Calculated properties

(100) ScGa surface (Cmcm, no. 63), 7.9 Å thick layer; HSE06; computed band gap: 0.00 eV